Within EV93, Ba2MgAu6Al (R-3m) is found to have a calculated band gap of 0.00 eV.
A nanosheet of Ge3S2I2 (C2/m) (thickness of 2 layers) was studied in HISS+SOC, where its calculated band gap equals 1.79 eV.